First-principles data

bare Cu(111) vs. methylated a-SiO2 as a SiOCH model (2.8 nm⁻² Si-CH3, 1.4 nm⁻² OH), initial uptake of bis(cyclopentadienyl)ruthenium after the inhibitor acetic acid (100 Pa; a layer with a one-molecule gap in each cell wherever it stays, which leaves SiOCH with none), precursor partial pressure 10 Pa by transition-state theory on optB88-vdW//r2SCAN+rVV10 (no better than guessing on published processes) (remark: r2SCAN+rVV10 missed its lab check on sticking probabilities; first steps on ideal surfaces, not a film's selectivity; one patch of a glass that a learned potential made; the slab may have a lower form; this approach missed its lab check on selectivity; uptake on Cu(111) is rough; uptake on SiOCH may be too low) → log10 of the ratio of the uptake rate on Cu(111) to that on SiOCH at 150 °C -8.1, log10 of the ratio of the uptake rate on Cu(111) to that on SiOCH at 250 °C -7.4, log10 of the ratio of the uptake rate on Cu(111) to that on SiOCH at 350 °C -6.6